Simulation summary

With r2SCAN, we obtain for In2Pd7Sr3 in C2/m a density of electronic states g(E) within roughly 0.4 eV on either side of the Fermi level of 0.411 states/eV per atom.

With AM05, we obtain for In replacing vanadium in A15 SnV3 in Pm-3n (on 1 of 24 sublattice sites) a density of electronic states g(E) within roughly 0.4 eV on either side of the Fermi level of 1.117 states/eV per atom.

With PBEsol, we obtain for a neutral Yb-on-Cu antisite in Cu4Yb3Si4 in C2/m (cell size N_atoms = 33) (remark: doubtful: the average over energy may be far from the value at the Fermi level itself, and can even change the other way) a density of electronic states g(E) within roughly 0.4 eV on either side of the Fermi level of 3.324 states/eV per atom.

With r2SCAN, we obtain for Tl replacing Al in Al4Fe2Sc in I4/mmm (on 1 of 16 sublattice sites) a density of electronic states g(E) within roughly 0.4 eV on either side of the Fermi level of 0.508 states/eV per atom, a spin polarisation in the vicinity of the Fermi level of -16.56 %, a M_tot per cell of 17.43 Bohr magnetons and a highest spin moment of any atom of 2.455 Bohr magnetons.

With HSE06, we obtain for In2Ag6Au in C2/m a density of electronic states g(E) within roughly 0.4 eV on either side of the Fermi level of 0.234 states/eV per atom.

Calculations on a neutral vacancy on the vanadium sublattice (next to 4 Pd and 10 V) in PdV7 in I4/mmm (cell size N_atoms = 32) with PBEsol yield a density of electronic states g(E) within roughly 0.4 eV on either side of the Fermi level of 1.127 states/eV per atom.

With PBEsol+D3, we obtain for Si4C3Ge in Amm2 a density of electronic states g(E) within roughly 0.4 eV on either side of the Fermi level of 0.110 states/eV per atom.

With HSE06, we obtain for Nb replacing Ti in 211 MAX phase AlTi2C (on 1 of 16 sublattice sites) a density of electronic states g(E) within roughly 0.4 eV on either side of the Fermi level of 0.273 states/eV per atom.

Calculations on K replacing Mo (site 2 of 2) in delta-MoN in P6_3mc (on 1 of 16 sublattice sites) with HSE06 (remark: doubtful: the cells may differ in a second way, such as a distortion that only some of them made, so their differences needn't come from the stated change) yield a density of electronic states g(E) within roughly 0.4 eV on either side of the Fermi level of 0.239 states/eV per atom.

Calculations on neutral interstitial Te in Bi2La3Te in P-3m1 (cell size N_atoms = 24) with LDA yield a density of electronic states g(E) within roughly 0.4 eV on either side of the Fermi level of 0.411 states/eV per atom.

With PBEsol, we obtain for a neutral interstitial H atom in Cu5Mg in R32 (cell size N_atoms = 24) a density of electronic states g(E) within roughly 0.4 eV on either side of the Fermi level of 0.280 states/eV per atom.

With r2SCAN, we obtain for Al replacing Co in Co3CeB2 in P6/mmm (on 1 of 18 sublattice sites) a density of electronic states g(E) within roughly 0.4 eV on either side of the Fermi level of 0.653 states/eV per atom.

With HSE06, we obtain for Zn4MnZr in F-43m a density of electronic states g(E) within roughly 0.4 eV on either side of the Fermi level of 0.381 states/eV per atom, a spin polarisation in the vicinity of the Fermi level of -45.11 % and a highest spin moment of any atom of 3.787 Bohr magnetons.

With HSE06, we obtain for a neutral vacancy on the Nb sublattice (site 3 of 3) in VNb3N4 in P3m1 (cell size N_atoms = 32) a density of electronic states g(E) within roughly 0.4 eV on either side of the Fermi level of 0.324 states/eV per atom.

With PBEsol, we obtain for ordered Hf2.5Zr0.5PAs in Amm2 a density of electronic states g(E) within roughly 0.4 eV on either side of the Fermi level of 0.559 states/eV per atom and a ΔE_mix vs. Cmcm Hf3PAs and Cmcm Zr3PAs of 4.613 meV atom⁻¹.

With HSE06, we obtain for a neutral Ge vacancy (8-fold site) in Ru3PtNi3Ge4 in P3m1 (33-atom cell) a density of electronic states g(E) within roughly 0.4 eV on either side of the Fermi level of 0.492 states/eV per atom.

Calculations on Zn2CuPd in P4/mmm with r2SCAN+D3(BJ)-ATM yield a density of electronic states g(E) within roughly 0.4 eV on either side of the Fermi level of 0.309 states/eV per atom.

Calculations on CuPt2Fe in Pmmm with PBEsol yield a density of electronic states g(E) within roughly 0.4 eV on either side of the Fermi level of 0.771 states/eV per atom and a highest spin moment of any atom of 3.168 Bohr magnetons.

With r2SCAN+rVV10, we obtain for Ba replacing Sr in CrCuSrAs2 in I-4m2 (on 1 of 5 sublattice sites) a density of electronic states g(E) within roughly 0.4 eV on either side of the Fermi level of 0.378 states/eV per atom, a spin polarisation in the vicinity of the Fermi level of 92.25 %, a M_tot per cell of 15 Bohr magnetons and a highest spin moment of any atom of 3.202 Bohr magnetons.

With r2SCAN+SOC, we obtain for a neutral N vacancy (site 5 of 5) in Nb5WCN5 in Cm (36-atom cell) a density of electronic states g(E) within roughly 0.4 eV on either side of the Fermi level of 0.256 states/eV per atom.

Calculations on Y replacing Nb in Au2Nb in P6/mmm (on 1 of 9 sublattice sites) with mBEEF yield a density of electronic states g(E) within roughly 0.4 eV on either side of the Fermi level of 0.319 states/eV per atom.

With MN12-SX, we obtain for Al replacing Ni in NiLaSb2 in P4/nmm (Al doping level: 25%) a density of electronic states g(E) within roughly 0.4 eV on either side of the Fermi level of 0.348 states/eV per atom.

With r2SCAN, we obtain for Ga12AgY3 in P4/mmm a density of electronic states g(E) within roughly 0.4 eV on either side of the Fermi level of 0.315 states/eV per atom.

With r2SCAN+SOC, we obtain for Au6CaSi2 in P4/mmm a density of electronic states g(E) within roughly 0.4 eV on either side of the Fermi level of 0.291 states/eV per atom.

Calculations on CaLa2Au6 in P6/mmm with MS-B86bl yield a density of electronic states g(E) within roughly 0.4 eV on either side of the Fermi level of 0.588 states/eV per atom.

With vdW-DF-C09, we obtain for a neutral Ag-on-Ni antisite in AgNi4Zr in F-43m (cell size N_atoms = 24) a density of electronic states g(E) within roughly 0.4 eV on either side of the Fermi level of 0.708 states/eV per atom.

With HSE06, we obtain for a neutral vacancy on the Bi sublattice in Bi2Pd4Ba in P4_2/mnm (cell size N_atoms = 28) a density of electronic states g(E) within roughly 0.4 eV on either side of the Fermi level of 0.428 states/eV per atom.

Calculations on ordered NiGe0.25Si0.75 in Pmn2_1 with HSE06 yield a density of electronic states g(E) within roughly 0.4 eV on either side of the Fermi level of 0.209 states/eV per atom.

With HSE06, we obtain for a neutral Zn-on-Al antisite in LaPd4ZnAl2 in R-3m (32-atom cell) a density of electronic states g(E) within roughly 0.4 eV on either side of the Fermi level of 0.370 states/eV per atom.

Calculations on a neutral vacancy on the Al sublattice (site 1 of 2) in Al3Ru4Ti in I4/mmm (cell size N_atoms = 32) with mBEEF yield a density of electronic states g(E) within roughly 0.4 eV on either side of the Fermi level of 0.779 states/eV per atom.

Calculations on W2B in I4/mcm with optB88-vdW yield a density of electronic states g(E) within roughly 0.4 eV on either side of the Fermi level of 0.549 states/eV per atom.

Calculations on a neutral vacancy on the Ni sublattice in ZnCuNiZr in F-43m (cell size N_atoms = 32) with r2SCAN-L yield a density of electronic states g(E) within roughly 0.4 eV on either side of the Fermi level of 0.687 states/eV per atom.